DFT results

[PBEsol molecular dynamics] α-cristobalite SiO2(101) with 4.9 F per nm², one impact of a neutral 25 eV Ar atom, incident along the normal, aimed at a point 0.1 Å from the highest Si atom, on a line that passes 0.72 Å from F 1.3 Å above the top and 0.10 Å from Si 0.1 Å below the top, slab at 0 K (remark: not checked against measurements; one trajectory, not a mean): E_kin(reflected Ar) = 1.88 eV, energy ratio E_1/E_0 of the scattered Ar projectile = 7.5 %
[r2SCAN molecular dynamics] hydroxylated m-HfO₂(-111) slab, 2.3 OH nm⁻² terminal and 2.3 OH nm⁻² bridging, one impact of a neutral 25 eV Ar atom, incident along the normal, aimed at a point 0.1 Å from the highest Hf atom, on a line that passes 1.78 Å from O 0.7 Å below the top and 0.10 Å from Hf 1.7 Å below the top, slab at 0 K (remark: not checked against measurements; the total energy wasn't well conserved; one trajectory, not a mean): E_kin(reflected Ar) = 10.84 eV, energy ratio E_1/E_0 of the scattered Ar projectile = 43.4 %
[RPBE molecular dynamics] Mo(110)-(2×1)-O, 0.5 ML O in threefold hollow sites, one impact of a neutral 50 eV Ar atom, incident along the normal, on a line that passes 0.97 Å from Mo 0.1 Å below the top and 1.70 Å from Mo at the top, slab at 0 K (remark: not checked against measurements; one trajectory, not a mean): E_kin(reflected Ar) = 5.35 eV, energy ratio E_1/E_0 of the scattered Ar projectile = 10.7 %
[r2SCAN molecular dynamics] GaN(0001) with 0.75 ML Cl (three per four top-layer Ga atoms), one impact of a neutral 25 eV Ar atom, normal incidence at 0 K, aimed 0.1 Å off the highest Ga, the path missing an Cl 1.8 Å above the top by 1.78 Å and a second Cl 1.8 Å above the top by 1.85 Å (remark: not checked against measurements; the total energy wasn't well conserved; one trajectory, not a mean): E_kin(reflected Ar) = 1.57 eV, energy ratio E_1/E_0 of the scattered Ar projectile = 6.3 %, kinetic energy of the Cl ejected from the front = 1.45 eV